At the r²SCAN+U level, CsMn2O4 in I-4 shows a volume of 21 Å³ per atom.

At the DFT-r2SCAN level, MnCuAsS in Cmcm shows a largest atomic moment of 3.75 μB, a magnetisation of 0.00 T, a size of the spin polarisation at Fermi level of 0.0 % and a lead of parallel spins over the best other order of -285.9 meV per magnetic atom.

According to DFT-r2SCAN, EuPdGe in Pnma has a net magnetic moment of 0.0 μB per atom.

According to DFT-r2SCAN, LuCo2Si2 in I4/mmm has a density of 8.34 g/cm³, an energy above competing phases of -92 meV/atom, a cohesive energy of 5.37 eV/atom and a states at Fermi level of 0.39 per eV per atom.

According to DFT-r2SCAN, Mg3Ru in Pm-3m has a volume of 18 Å³ per atom.

At the r²SCAN+rVV10 level, K2HgI4 in P21 shows a density of 4.51 g/cm³, an energy above competing phases of -4 meV/atom and a cohesive energy of 2.31 eV/atom. Measurements on K2HgI4 (phase not stated) find a density of 4.29 g/cm³ (298 K).

At the DFT-r2SCAN level, Na2SrNiF6 in Pc (remark: the magnetic order is undecided) shows a largest atomic moment of 1.71 μB, a magnetisation of 0.18 T and a lead of parallel spins over the best other order of 0.0 meV per magnetic atom.

At the DFT-r2SCAN level, ErCuGe in P63mc shows a density of 9.24 g/cm³, an energy above competing phases of -59 meV/atom and a states at Fermi level of 0.12 per eV per atom.

At the DFT-PBEsol level, RuRhSiAs in Pmn21 shows a density of 8.98 g/cm³ and a states at Fermi level of 0.20 per eV per atom.

According to DFT-r2SCAN, Ag3AsSe4 in I-43m has a net magnetic moment of 0.0 μB per atom.

At the DFT-r2SCAN level, Co3Be2P in P212121 (no spin) shows a density of 6.76 g/cm³, a cohesive energy of 4.46 eV/atom and a states at Fermi level of 0.548 per eV per atom.

According to HSE06 with spin-orbit coupling, silver orthoarsenate in P-43n has an excess of the least direct gap over the band gap with spin-orbit coupling in HSE06 of 0.11 eV.

According to DFT-HSE06, LiSi2N3 in Pna21 has a net magnetic moment of 0.0 μB per atom.

At the PBE force theorem, mean field level, K2LiCrF6 in P4/mmm (transition: Néel) shows a mean-field Néel temperature by the force theorem of 186 K.

According to DFT-r2SCAN, Ba4CrCoAs4 in P-1 has a formation energy of -1.0 eV per atom.

According to DFT-r2SCAN, Gd2N2H in Cm has a largest atomic moment of 6.92 μB, a magnetisation of 0.00 T and a lead of parallel spins over the best other order of -1 meV per magnetic atom.

At the r²SCAN+rVV10 level, Ba4MgHgP4 in Cm shows a density of 4.93 g/cm³, an energy above competing phases of 18 meV/atom and a cohesive energy of 3.67 eV/atom.

At the r²SCAN+rVV10 level, GdBiI6 in R3 shows a formation energy of -1.1 eV per atom.

At the r²SCAN+U+V (U and V by linear response) level, FeClF2 in P42/mnm (element: Fe) shows a largest moment of an atom by r2SCAN+U+V of 4.04 μB.

At the DFT-HSE06 level, SrCaP2Se6 in R3 shows a calculated least direct gap of 3.59 eV.

According to r²SCAN+rVV10, lead orthophosphate in C2/m has a density of 6.97 g/cm³, an energy above competing phases of 33 meV/atom and a cohesive energy of 5.09 eV/atom. In the lab, Pb3(PO4)2 (low-temperature monoclinic, C2/c) shows a density of 7.38 g/cm³ (single crystal, directly measured density).

According to DFT-HSE06, GeAs2Te4 in R-3m has a calculated band gap of 0.4 eV.

At the r²SCAN+rVV10 level, NaLiBe2N2 in C2221 shows a density of 2.01 g/cm³, an energy above competing phases of 44 meV/atom and a cohesive energy of 4.21 eV/atom.

According to r²SCAN+rVV10, K2NiO2 in I4/mmm has a net magnetic moment of 0.0 μB per atom.